According to DFT (PBE), ilmenite MgSnO3 has a density of 5.422 g/cm³, a mean distance to the nearest neighbour of 2.064 Å, a lattice constant a of 5.328 Å, a lattice constant c of 14.28 Å and a mean distance from Sn to its 6 nearest neighbours of 2.111 Å. Experimentally, MgSnO3 (R-3) has a = 5.234 Å (rhombohedral).

At the DFT-LDA level, La4Mn3Co5Ge4 [R3m, rhombohedral] shows a density of 7.706 g/cm³, a mean distance to the nearest neighbour of 2.414 Å, a lattice constant a of 8.169 Å, a lattice constant c of 14.60 Å, a mean distance from Co to its 7 nearest neighbours of 2.447 Å and a mean distance from Mn to its 7 nearest neighbours of 2.436 Å.

According to DFT (PBEsol), CsRbScTlCl6 [F-43m] has a density of 3.485 g/cm³, a mean distance to the nearest neighbour of 2.797 Å, a lattice constant a of 10.90 Å, a mean distance from Cs to its 12 nearest neighbours of 3.864 Å and a mean distance from Rb to its 12 nearest neighbours of 3.864 Å.

At the DFT (PBEsol) level, Cd2Mg8S8TeSe [Pm, monoclinic] shows a density of 3.018 g/cm³, a mean distance to the nearest neighbour of 2.473 Å, a lattice constant a of 7.083 Å, a lattice constant b of 4.100 Å, a lattice constant c of 16.89 Å and a β of the conventional cell of 98.04 °.

At the DFT (PBE) level, TiMn2B6 [R-3m, rhombohedral] shows a density of 5.164 g/cm³, a mean distance to the nearest neighbour of 1.916 Å, a lattice constant a of 5.188 Å, a lattice constant c of 9.213 Å, a mean distance from Mn to its 12 nearest neighbours of 2.311 Å and a mean distance from Ti to its 12 nearest neighbours of 2.316 Å.

According to DFT (PBEsol), Au6SbAsS6 [R3] has a density of 8.908 g/cm³, a mean distance to the nearest neighbour of 2.329 Å, a lattice constant a of 10.53 Å, a lattice constant c of 9.146 Å, a mean distance from As to its 3 nearest neighbours of 2.365 Å and a mean distance from Sb to its 3 nearest neighbours of 2.554 Å.

At the DFT (PBE) level, Ag2TiWO6 [R3, rhombohedral] shows a density of 7.498 g/cm³, a mean distance to the nearest neighbour of 1.974 Å, a lattice constant a of 5.501 Å, a lattice constant c of 13.78 Å and a mean distance from Ag to its 6 nearest neighbours of 2.577 Å.

At the DFT (PBEsol) level, Li2SO [P63mc, hexagonal] shows a density of 2.132 g/cm³, a mean distance to the nearest neighbour of 2.018 Å, a lattice constant a of 3.618 Å, a lattice constant c of 8.513 Å, a mean distance from O to its nearest neighbour of 1.752 Å and a mean distance from S to its nearest neighbour of 1.752 Å.

At the DFT (PBE) level, Ga2AlZn [Cm, monoclinic] shows a density of 5.126 g/cm³, a mean distance to the nearest neighbour of 2.508 Å, a mean distance from Al to its 7 nearest neighbours of 2.774 Å and a mean distance from Zn to its 7 nearest neighbours of 2.754 Å.

According to DFT (PBEsol), Hf4AgZnAlGa5 [P-1, triclinic] has a density of 10.48 g/cm³, a mean distance to the nearest neighbour of 2.731 Å, a lattice constant a of 5.172 Å, a lattice constant b of 5.186 Å, a lattice constant c of 9.052 Å and a mean distance from Al to its 6 nearest neighbours of 2.603 Å.

According to DFT (PBE), MgZnGeO4 [Imma, orthorhombic] has a density of 5.072 g/cm³, a mean distance to the nearest neighbour of 1.892 Å, a lattice constant a of 5.908 Å, a lattice constant b of 5.974 Å, a lattice constant c of 8.397 Å and a mean distance from Ge to its 4 nearest neighbours of 1.807 Å.

According to DFT (PBE), AlIn3 [Pm-3m, cubic] has a density of 6.150 g/cm³, a mean distance to the nearest neighbour of 3.285 Å, a lattice constant a of 4.646 Å, a mean distance from Al to its 12 nearest neighbours of 3.285 Å and a mean distance from In to its 12 nearest neighbours of 3.285 Å.